PuCm2O6 in P-3m1 by r²SCAN+U -> CIE L* 53, a* value 1, CIE b* 7, chroma (C*_ab) 8
LiTl2GdCl6 in P-1 by r²SCAN+rVV10 -> net magnetization 0.31 T
MnIn(BO3)2 in P-1 by r²SCAN+U -> formation energy relative to the convex hull 10 meV atom⁻¹, mass density 4.88 g cm⁻³
Y7FeI12 in R-3 by r²SCAN+rVV10 shifted to the HSE06 gap -> refractive index in the long-wavelength limit 2.72, electronic part of the relative permittivity (ε_el) 7.42, refractive index at 589 nm 2.59, long-wavelength birefringence 0.260, birefringence Δn at 589 nm 0.210, direct optical absorption onset E_onset at 1 μm⁻¹ 0.62 eV
Y2Ge5 in Pmmn by r²SCAN -> elastic stiffness constant C11 163 GPa, elastic stiffness constant C12 48.9 GPa, elastic stiffness constant C13 48.0 GPa, elastic stiffness constant C22 138 GPa, elastic stiffness constant C23 52.3 GPa, elastic stiffness constant C33 122 GPa
KScPuBr6 in P-31c by r²SCAN+rVV10 -> distance between the nearest scandium and bromine atoms 2.68 Å, distance between the nearest plutonium and bromine atoms 2.96 Å, distance between the nearest potassium and bromine atoms 3.21 Å
NiMn2N2 in I4/mmm by r²SCAN -> maximum ρλ over the transport axes 96.4 ×10⁻¹⁶ Ω m²
RhPd3As8 in R-3 by r²SCAN -> shear elastic modulus 53.5 GPa, Young's modulus (Y) 141 GPa, Poisson's coefficient ν 0.32, mass density 7.83 g cm⁻³, bulk modulus of elasticity 128 GPa, universal anisotropic index 0.60